Computed values

[PBEsol] In2GaP2Sb in I-4m2: minimum optical phonon frequency ω_min at the Γ point (imaginary modes negative) = 40.99 cm^-1
[PBEsol] Sc6Ga2N in Fm-3m: minimum optical phonon frequency ω_min at the Γ point (imaginary modes negative) = 84.77 cm^-1
[PBEsol] La6RhCo in R-3: minimum optical phonon frequency ω_min at the Γ point (imaginary modes negative) = 36.68 cm^-1
[LDA] Sr2AsCl in R-3m: minimum optical phonon frequency ω_min at the Γ point (imaginary modes negative) = 108.5 cm^-1
[PET-MAD-S 1.6 (machine-learned potential)] Zr3Ir2AuAl3 in P-62m: minimum optical phonon frequency ω_min at the Γ point (imaginary modes negative) = 93.34 cm^-1
[SevenNet-l3i5 (machine-learned potential)] SrSnS2 in Pmn21: minimum optical phonon frequency ω_min at the Γ point (imaginary modes negative) = 36.98 cm^-1
[r2SCAN] MgMnSi in P4/nmm (remark: doubtful): minimum optical phonon frequency ω_min at the Γ point (imaginary modes negative) = 182.1 cm^-1
[PBEsol] Ti5Mn4Cu in P4/mmm: minimum optical phonon frequency ω_min at the Γ point (imaginary modes negative) = 44.89 cm^-1
[PBEsol] NbAuAl in I4mm: minimum optical phonon frequency ω_min at the Γ point (imaginary modes negative) = 114.6 cm^-1
[PBEsol] SrIr2In2 in P4/nmm: minimum optical phonon frequency ω_min at the Γ point (imaginary modes negative) = -42.20 cm^-1
[PBEsol] Cs2TlAs in P21/m: minimum optical phonon frequency ω_min at the Γ point (imaginary modes negative) = 31.28 cm^-1
[SevenNet-l3i5 (machine-learned potential)] SrMgNiGa in R3m: minimum optical phonon frequency ω_min at the Γ point (imaginary modes negative) = 78.33 cm^-1